Experimentally, AlN (P63mc) has an ionisation energy of 9.5 eV (air-exposed epitaxial film, unchanged after sputter and anneal, synchrotron ARUPS). At the MS2 level, the (10-10) surface of wurtzite AlN (space group P63mc) (10.9 Å film) shows a valence band maximum below the vacuum level of 5.71 eV.

At the rVV10 level, the neutral V_{O} defect (site 4 of 5) in NbTaK2O6 (space group Amm2, orthorhombic) (30-atom cell, from the pure elements) (remark: doubtful: it includes the strain energy of another functional's geometry) shows a formation energy of 5.87 eV.

At the DFT-PBE level, the Ge_{Si} defect (site 1 of 4) in Ti2ZrNbSi4 (space group Pm, monoclinic) (12.5% Ge) shows a DOS near E_F (about ±0.4 eV) of 0.454 states/eV per atom.

According to PBE+D3(BJ), the neutral V_{Sb} defect in Li3SbTe4 (space group P-43m, cubic) (32-atom cell) has a calculated maximum gap around the Fermi energy of 0.736 eV and a calculated energy gap between occupied and unoccupied states of 0.000 eV.

According to DFT-r2SCAN, the (100) surface of beta-Li2SO4 (space group P21/c) (8.1 Å film) has a CBM depth below vacuum of 0.78 eV.

According to r2SCAN+D4, AgP2 (001) (space group P2_1/c, monoclinic) (14.5 Å film) has a calculated electronic band gap of 0.33 eV.

At the DFT-r2SCAN level, ordered Sc0.5In0.5N (space group P3m1, trigonal) shows a ΔE_f of -1.00 eV atom⁻¹.

According to DFT (LDA), AlGaO3 (space group R-3, rhombohedral) has a ΔE_f of -2.87 eV atom⁻¹.

According to MS2, face-centered cubic Pd has a DOS near E_F (about ±0.2 eV) of 2.046 states/eV per atom and an average Fermi velocity of 2.918 10⁵ m/s.

At the PET-OMat-S (machine-learned potential) level, NbZrB4 (space group Immm, orthorhombic) shows a modulus of rigidity (Hill average) of 218.8 GPa, a VRH Young's modulus of 508.0 GPa, a maximum zone-centre phonon frequency ω_max of the modelled cell of 773.0 1/cm, a ΔE_mix vs. P6/mmm ZrB2 and P6/mmm NbB2 of -19.39 meV atom⁻¹, a VRH Poisson's ratio of 0.161 and a speed of sound (longitudinal, polycrystalline) of 9.180 km s⁻¹.

According to DFT-PBEsol, a sheet of SrBiS2F has a cell parameter a of 3.993 Å and a thickness t measured between outermost atomic centres of 10.87 Å.

According to DFT-PBE, Pb3Se2Te (010) (space group P2_1/m, monoclinic) (6.6 Å film) has a calculated electronic band gap of 0.54 eV.

According to PBE+D3(BJ), thortveitite-type Mg2As2O7 (110) (15.3 Å film) (remark: doubtful: it includes the strain energy of another functional's geometry) has a surface energy of 0.75 J/m^2.

At the DFT-r2SCAN level, a neutral Ga interstitial in InGaAl2N4 (space group Cm) (32-atom cell) shows a maximum host-atom displacement Δr_max of 0.689 Å.

According to PW91, ordered In1.5Al0.5O3 (space group R3, rhombohedral) (remark: doubtful: it includes the strain energy of another functional's geometry) has a ΔE_f of -1.90 eV atom⁻¹.

According to SevenNet-0 (machine-learned potential), the (001) surface of CuTaS3 (space group Pnma) (5.8 Å film) has a surface energy of 0.15 J/m^2.